Computed values

Calculations on RuSi$_{15}$Ge$_{16}$ (No. 217) with r²SCAN yield an a of 11.08 Å.

With HSE06+D3, we obtain for Hf$_{2}$SnSe$_{6}$ (No. 12) an a of 14.25 Å, a b of 3.756 Å, a lattice parameter c of 9.214 Å, a theoretical density of 6.693 g/cm3, a mean nearest-neighbour distance of 2.643 Å and a conventional unit-cell parameter β of 107.2 degrees.

Calculations on Ta substituting for Re in Ba2CoReO6 (Fm-3m) (1 in 4) with r²SCAN (remark: not the ground state) yield an a of 8.084 Å, a mean dopant–neighbour distance over the 6 closest atoms of 1.996 Å and a relative variation of the volume per atom of 0.442 %.

Calculations on PtCu$_{3}$Al$_{3}$ (No. 160) with r²SCAN yield an a of 2.785 Å and a lattice parameter c of 43.12 Å.

Calculations on the point defect Si$_\text{N}$ (next to 2 Ga and 2 In) in ordered In$_{0.2}$Ga$_{0.8}$N (No. 44) (1/15 substitution) with HSE yield an a of 3.239 Å, a b of 16.78 Å, a lattice parameter c of 4.653 Å, a mean dopant–neighbour distance over the 4 closest atoms of 2.359 Å and a relative variation of the volume per atom of 4.443 %.

With r²SCAN, we obtain for SrAuAs (No. 194) an a of 4.489 Å, a lattice parameter c of 8.522 Å, a theoretical density of 8.028 g/cm3, a mean nearest-neighbour distance of 2.846 Å and a shortest nearest-neighbor distance of 2.592 Å.

Calculations on the point defect Ba$_\text{Cs}$ (8-fold site) in Cs$_{2}$Te$_{3}$ (No. 36) (8.33% Ba doping) with r²SCAN yield an a of 8.828 Å, a b of 11.91 Å, a lattice parameter c of 8.694 Å, a mean dopant–neighbour distance over the 8 closest atoms of 3.719 Å and a relative variation of the volume per atom of -2.973 %.

Calculations on Ba substituting for Cs (next to 1 Bi, 4 Cs, 3 Rb and 3 Sb) in Cs4Rb2SbBi (P-6m2) (1 in 16) with r²SCAN yield an a of 6.501 Å, a lattice parameter c of 11.91 Å, a mean dopant–neighbour distance over the 11 closest atoms of 4.114 Å and a relative variation of the volume per atom of -0.441 %.

Calculations on Cl substituting for Te (site 4 of 4) in SiSb4Te7 (P-3m1) (1 in 28) with r2SCAN+rVV10 yield an a of 4.262 Å, a lattice parameter c of 23.89 Å, a mean dopant–neighbour distance over the 6 closest atoms of 3.090 Å and a relative variation of the volume per atom of -0.188 %.

Calculations on Ge substituting for Mo in La2MoO6 (I41/acd) (1 in 4) with r²SCAN yield an a of 5.793 Å, a lattice parameter c of 32.03 Å, a mean dopant–neighbour distance over the 4 closest atoms of 1.766 Å and a relative variation of the volume per atom of -0.523 %.

With r²SCAN, we obtain for CaPdCuGa$_{2}$ (No. 119) an a of 4.298 Å, a lattice parameter c of 9.958 Å, a theoretical density of 6.310 g/cm3, a mean nearest-neighbour distance of 2.633 Å and a shortest nearest-neighbor distance of 2.469 Å.

Calculations on Sn substituting for Ga (16-fold site) in Y7Ga3N2 (P2/m) (1 in 6) with r²SCAN yield an a of 4.764 Å, a b of 4.632 Å, a lattice parameter c of 12.24 Å, a mean dopant–neighbour distance over the 16 closest atoms of 3.558 Å and a relative variation of the volume per atom of 0.914 %.

With GGA-PBEsol, we obtain for Ba3Cu4Sb4 (P-1) an a of 4.543 Å, a b of 4.739 Å and a lattice parameter c of 13.47 Å.

With GGA-PBEsol, we obtain for a (101) film of ScAgAs2 (about 11 Å thick (on the ordered crystal's own axes)) an a of 3.847 Å, a b of 10.44 Å, a mean nearest-neighbour distance of 2.662 Å and a thickness between the outermost atoms of 9.549 Å.

Calculations on Al$_{2}$BP$_{3}$ (No. 8) with r²SCAN yield an a of 18.91 Å, a b of 3.622 Å and a lattice parameter c of 6.411 Å.

With r2SCAN+rVV10, we obtain for 3R graphite (C) an a of 2.455 Å and a lattice parameter c of 9.973 Å. Experiment gives it a = 2.46 Å (3R graphite).